{"compound": "CaYAgTe2Se", "space_group": "Cmcm", "method": "r²SCAN+rVV10", "bulk modulus [GPa]": 49}